{"formula": "SnPbSi2Ge4", "sg": "Pm", "xc": "PBE", "average distance from Si to its 4 nearest neighbors [Å]": 2.503, "average distance from Pb to its 4 nearest neighbors [Å]": 2.695}
{"formula": "Sn2SiGe3", "sg": "Cm", "xc": "PBEsol", "average distance from Si to its 4 nearest neighbors [Å]": 2.484, "average distance from Ge to its 4 nearest neighbors [Å]": 2.550}
{"formula": "ordered GaAlSi0.25Ge0.75O5", "sg": "P1, No. 1", "xc": "PBE", "average distance from Si to its 4 nearest neighbors [Å]": 1.653}
{"formula": "SiGe3O8", "sg": "C2", "xc": "PBEsol", "average distance from Si to its 4 nearest neighbors [Å]": 1.629, "average distance from Ge to its 4 nearest neighbors [Å]": 1.752}
{"formula": "ordered MgSi0.75Ge0.25N2", "sg": "P1, No. 1", "xc": "LDA", "average distance from Si to its 4 nearest neighbors [Å]": 1.747}
{"formula": "ordered Sn0.5Si0.5O2", "sg": "P2_1, No. 4", "xc": "PBEsol", "average distance from Si to its 4 nearest neighbors [Å]": 1.634}
{"formula": "ordered Si0.5Ge2.5N4", "sg": "Pm, No. 6", "xc": "PBE", "average distance from Si to its 4 nearest neighbors [Å]": 1.774, "average distance from Ge to its 4 nearest neighbors [Å]": 1.852}
{"formula": "ordered Si1.5Ge0.5N2O", "sg": "P1, No. 1", "xc": "PBE", "average distance from Si to its 4 nearest neighbors [Å]": 1.715}
{"formula": "Zn4SiGe3N8", "sg": "P1", "xc": "PBEsol", "average distance from Si to its 4 nearest neighbors [Å]": 1.761}
{"formula": "ordered Si0.75Ge0.25O2", "sg": "C2, No. 5", "xc": "PBEsol", "average distance from Si to its 4 nearest neighbors [Å]": 1.622, "average distance from Ge to its 4 nearest neighbors [Å]": 1.744}
{"formula": "GeSiN2O", "sg": "Cm, No. 8", "xc": "PBE", "average distance from Si to its 4 nearest neighbors [Å]": 1.724}
{"formula": "ordered Si1.5Ge1.5N4", "sg": "Pm, No. 6", "xc": "PBEsol", "average distance from Si to its 4 nearest neighbors [Å]": 1.750, "average distance from Ge to its 4 nearest neighbors [Å]": 1.830}
{"formula": "HfSi3O8", "sg": "C2, No. 5", "xc": "PBE", "average distance from Si to its 4 nearest neighbors [Å]": 1.629}
{"formula": "Li8SiGeO8", "sg": "Amm2", "xc": "PBEsol", "average distance from Si to its 4 nearest neighbors [Å]": 1.656}
{"formula": "Li2ZnSi2O6", "sg": "P2", "xc": "PBE", "average distance from Si to its 4 nearest neighbors [Å]": 1.638}
{"formula": "ordered GaAlSi0.5Ge0.5O5", "sg": "P1, No. 1", "xc": "PBE", "average distance from Si to its 4 nearest neighbors [Å]": 1.651}